{"formula": "Ca5Cu3", "sg": "P4/mmm, #123", "xc": "r2SCAN", "interband ε2 at 3 eV": 3.8, "interband ε2 at 5 eV": 3.6}
{"formula": "BaSn4Te5", "sg": "Immm", "xc": "r2SCAN+rVV10", "centroid of the occupied Te 5s PDOS (E_VBM = 0) [eV]": -11.19, "occupation n_5p per Te atom": 4.6, "centroid of the occupied Te 5p PDOS (E_VBM = 0) [eV]": -2.56}